| formula | space group | case | theory | result |
|---|---|---|---|---|
| La2GeS | I41/amd | (105) surface | r2SCAN | surface energy γ 0.86 J/m² |
| Hg16Cd16O31Se | Cm | - | r2SCANh | magnetic moment per atom 0.00 μB per atom |
| Zn2GeSiP4 | I-4 | - | evGW0 from r2SCAN | lowest direct quasiparticle bandgap at the evGW₀ level 2.26 eV |
| BeSiAsP | Cc | - | the study of doping limits (r2SCAN, against HSE06's band edges) | n-type dopability limit below the conduction-band minimum (CBM) -0.004 eV; E_pin(p-type) − E_VBM -0.17 eV |
| potassium ditellurite (K₂Te₂O₅) | C2/c | - | r2SCAN | magnetic moment per atom 0.00 μB per atom |
| zirconium germanate (ZrGeO₄) | I4₁/a | - | HSE06 | Nv*K* (electrons, HSE06) 5.7; me* (HSE06, lightest direction) 0.82 m0; HSE06 electron effective mass along the heaviest direction 3.45 m0; min[E_CB2(k) − E_CB1(k)] for k near the CBM (HSE06) 0.42 eV; assured electron complexity factor (HSE06) 5.7; assured electron density-of-states effective mass (HSE06) 3.51 m0 |
| ZnIn₂GeN₄ | Pc | (210) surface | r2SCAN | surface energy γ 1.59 J/m² |
| Ba₂Ga₂O₅ | Pbca | - | HSE06 | calculated minimum direct band gap 4.83 eV |
| half-Heusler TmNiSb | - | vacancy: Ni | two-component LDA, unrelaxed | V_Ni positron lifetime 195 ps |
| Zn₄Te₂SeS | I-42m | - | HSE06+D3 | ΔHf -0.67 eV/atom |
| NiCu₂ | P-3m1 | (10-10) surface, ISPIN = 1 | PBEsol | E_vac − EF 4.82 eV |
| W15PtC16 | Fmm2 | - | r2SCAN | ρ 15.62 g/cm^3; energy relative to competing phases 115 meV per atom; atomisation energy per atom 7.78 eV/atom; total DOS at the Fermi energy 0.18 per eV per atom |